First-principles data

compound & space group & system & method & specific surface energy [J/m2] \\
\hline
ThSiO4 & P21/c & (130) surface & r²SCAN & 1.00 \\
Zn16SnSi16Sb31(31-1) surface & C2 & - & r²SCAN & 0.68 \\